Relaxed structures from a DFT study of the gas-phase protolysis SiBr4 + PH3 → PH2SiBr3 + HBr

They can include metastable forms and fragments. Learned potentials proposed many of the starting structures.

A free molecule (3 Br, 2 H, 1 P and 1 Si atoms, singlet), relaxed in ωB97X-D3(BJ):
7
pbc="F F F"
P 1.183 0.417 0.987
H 0.972 1.741 0.52
H 0.183 0.494 1.992
Si -0.239 -0.425 -0.488
Br -0.653 -2.509 0.065
Br -2.151 0.651 -0.607
Br 0.705 -0.368 -2.469
